DFT results

Q: What does r2SCAN+rVV10 give for the reaction [C6H6N]* + MoOCl4 → Cl* + [C6H6N]MoOCl3 at a full inhibitor layer of aniline (bound by aniline → C6H6N* + ½ H2; 4.5 per nm²) on bare (100) face of TiN (1.78 nm² cell) (remark: an unconfirmed saddle; other bonds change too)?
A: The atoms-in-molecules (AIM) charge of the reacting Ti atom at the transition state is 1.94 e, the atoms-in-molecules (AIM) charge of the reacting N atom at the transition state is -1.26 e, the atoms-in-molecules (AIM) charge of the reacting Mo atom at the transition state is 1.85 e and the atoms-in-molecules (AIM) charge of the reacting Cl atom at the transition state is -0.60 e.

Task: estimate the r2SCAN+rVV10 result for the etch step CH2F2(g) → CH2F (on 1 O and 1 Ti) + F (on 1 Ti) (CH2F2 breaking its C-F bond) on clean rutile TiO2(110) surface (1.15 nm² cell) (remark: sensitive to the slab's thickness).
Answer: atomic charge of the reacting Ti atom at the transition state from Bader analysis 2.39 e, atomic charge of the reacting O atom at the transition state from Bader analysis -1.08 e, atomic charge of the reacting C atom at the transition state from Bader analysis 0.92 e and atomic charge of the reacting F atom at the transition state from Bader analysis -0.65 e